gaseous NbCl5(C2H4)⁻, doublet, anion of: pentachloro(ethylene)niobium by ωB97X-D3(BJ) -> minimum Nb–Cl distance between central atom and ligand 2.323 Å, longest center-to-ligand Nb–Cl distance 2.414 Å, Nb–C distance (center to ligand) 2.775 Å, smallest C2H4-Nb-Cl angle 79 degrees, largest C2H4-Nb-Cl angle 180 degrees, minimum bond angle θ(Cl–Nb–Cl) 90 degrees